First-principles data

Formula, Space group, System, Theory, Remark, Result
Ca2MnSbO6, #12, "neutral calcium antisite on the antimony site (CaSb), 40-atom cell", DFT-PBEsol, not the ground state, net spin magnetic moment per cell 13 μB; largest atomic spin magnetic moment 2.726 μB
TlGaF6, #148, "silicon replacing gallium (SiGa), 1 in 4", DFT-PBEsol, doubtful, net spin magnetic moment per cell 0.362 μB; largest atomic spin magnetic moment 0.026 μB
EuBi2O4Cl, #123, "bromine replacing chlorine (BrCl), 1 in 4", HSE12, -, net spin magnetic moment per cell 24 μB; largest atomic spin magnetic moment 5.984 μB
chalcopyrite copper thiogallate, -, "ruthenium replacing copper (RuCu), 1 in 10", r²SCAN+D3(BJ)-ATM, -, net spin magnetic moment per cell 3 μB; largest atomic spin magnetic moment 1.853 μB
beta-carborundum, -, "vanadium replacing silicon, 6.25% V", DFT (LDA), "doubtful: the moment doesn't fit the electron count, so bands are partly filled on this k-mesh", net spin magnetic moment per cell 0.778 μB; largest atomic spin magnetic moment 0.629 μB
cubic barium metastannate, #221, "silver replacing tin (AgSn), 1 in 7", r²SCAN+D3(BJ)-ATM, -, net spin magnetic moment per cell 1 μB; largest atomic spin magnetic moment 0.387 μB
W2MoSe2Te4, P-6m2, "Nb substituting for Mo, 1 in 4", DFT (LDA), doubtful, net spin magnetic moment per cell 0.481 μB; largest atomic spin magnetic moment 0.070 μB
disodium hexatitanate (Na2Ti6O13), #2, "tantalum replacing titanium (TaTi) (site 2 of 3), 1 in 12", DFT-PBEsol, doubtful: it relaxed to a cell whose proportions differ from the given one's by over 8%, net spin magnetic moment per cell 1 μB; largest atomic spin magnetic moment 0.122 μB
BeHg3S4, I-42m, "Ag substituting for Hg (site 1 of 2), 1 in 24", r²SCAN+D4, -, net spin magnetic moment per cell 0.920 μB; largest atomic spin magnetic moment 0.151 μB
In6ReO12, #148, "neutral missing oxygen atom (VO) (4-fold site), 38-atom cell", DFT (LDA), -, net spin magnetic moment per cell 1.973 μB; largest atomic spin magnetic moment 0.584 μB
dimagnesium iron hexahydride (Mg2FeH6), #225, "neutral missing iron atom (VFe), 36-atom cell", mBJ, -, net spin magnetic moment per cell 2 μB; largest atomic spin magnetic moment 0.166 μB
BaH2TeO2F4, #31, "antimony replacing tellurium (SbTe), 1 in 4", DFT-r2SCAN, -, net spin magnetic moment per cell 1 μB; largest atomic spin magnetic moment 0.193 μB
AgCrTiS4, #3, "tantalum replacing titanium (TaTi) (site 2 of 2), 1 in 4", r²SCAN+rVV10, -, net spin magnetic moment per cell 11 μB; largest atomic spin magnetic moment 2.788 μB
Ca2BeN2, #139, "oxygen replacing nitrogen (ON), 1 in 10", AM05, doubtful, net spin magnetic moment per cell 0.259 μB; largest atomic spin magnetic moment 0.005 μB
Cd5ZnS3Se3, #146, "antimony replacing selenium (SbSe) (site 3 of 3), 1 in 12", r²SCAN+D3(BJ)-ATM, -, net spin magnetic moment per cell 1 μB; largest atomic spin magnetic moment 0.271 μB
TiSnPt2S8, #156, "neutral native tin interstitial (Sn_i), 36-atom cell", rVV10, "doubtful: the moment doesn't fit the electron count, so bands are partly filled on this k-mesh", net spin magnetic moment per cell 1.625 μB; largest atomic spin magnetic moment 0.403 μB
TlFeF6, #148, "neutral native fluorine interstitial (F_i), 32-atom cell", TASK, -, net spin magnetic moment per cell 19 μB; largest atomic spin magnetic moment 4.380 μB
Ba2CN2BrI, Cm, "O substituting for N (site 1 of 2), 1 in 8", PBEsol+D3(BJ), "doubtful: the moment doesn't fit the electron count, so bands are partly filled on this k-mesh", net spin magnetic moment per cell 0.780 μB; largest atomic spin magnetic moment 0.026 μB
ordered In0.25Al0.75P, #160, "titanium replacing indium (TiIn), 1 in 4", DFT-PBEsol, -, net spin magnetic moment per cell 1 μB; largest atomic spin magnetic moment 0.604 μB
Na3CoO2, #136, "lithium replacing sodium (LiNa) (11-fold site), 1 in 24", DFT-r2SCAN, -, net spin magnetic moment per cell 16 μB; largest atomic spin magnetic moment 1.757 μB
Sc3In2AlN6, #38, "lead replacing indium (PbIn) (site 2 of 2), 25% Pb", PBE0, doubtful, net spin magnetic moment per cell 0.000 μB; largest atomic spin magnetic moment 0.000 μB
ordered Mg0.5Hg0.5S, #122, "neutral missing mercury atom (VHg), 40-atom cell", r²SCAN+D3(BJ), -, net spin magnetic moment per cell 1.991 μB; largest atomic spin magnetic moment 0.238 μB
ordered GaTe0.5Se0.375S0.125, #1, "cadmium replacing gallium (CdGa) (site 3 of 8), 1 in 16", r²SCAN+D3(BJ), "doubtful: the moment doesn't fit the electron count, so bands are partly filled on this k-mesh", net spin magnetic moment per cell 0.557 μB; largest atomic spin magnetic moment 0.040 μB
Ba4SeTe3, Cmmm, "neutral Te vacancy (site 2 of 2), 32-atom cell", DFT (LDA), "doubtful: the moment doesn't fit the electron count, so bands are partly filled on this k-mesh", net spin magnetic moment per cell 0.750 μB; largest atomic spin magnetic moment 0.009 μB
GaAl5P5As, #156, "germanium replacing aluminum (GeAl) (site 4 of 5), 1 in 20", DFT-PBEsol, doubtful, net spin magnetic moment per cell 0.089 μB; largest atomic spin magnetic moment 0.012 μB
Na2ThF6, P-31m, "neutral Na vacancy, 27-atom cell", DFT-PBEsol, -, net spin magnetic moment per cell 1 μB; largest atomic spin magnetic moment 0.070 μB
Na2LiScCl6, R3, "neutral Na vacancy (site 2 of 2), 40-atom cell", DFT-r2SCAN, -, net spin magnetic moment per cell 0.999 μB; largest atomic spin magnetic moment 0.083 μB
SrMgS2O8, #148, "nitrogen replacing oxygen (NO) (3-fold site), 1 in 24", r²SCAN+D3(BJ)-ATM, -, net spin magnetic moment per cell 1 μB; largest atomic spin magnetic moment 0.543 μB
GeBrAt, #156, "neutral missing astatine atom (VAt), 27-atom cell", HLE17, doubtful, net spin magnetic moment per cell 1 μB
ReCl2Br2, #71, "selenium replacing chlorine (SeCl), 1 in 12", r²SCAN+D3(BJ), -, net spin magnetic moment per cell 1 μB; largest atomic spin magnetic moment 1.198 μB
tetragonal scheelite BiVO4, I41/a, "Ag substituting for V, 1 in 4", DFT-r2SCAN, -, net spin magnetic moment per cell 0.023 μB; largest atomic spin magnetic moment 0.006 μB
Ba4HfO6, #167, "tantalum replacing hafnium (TaHf), 1 in 4", r²SCAN+rVV10, -, net spin magnetic moment per cell 0.977 μB; largest atomic spin magnetic moment 0.083 μB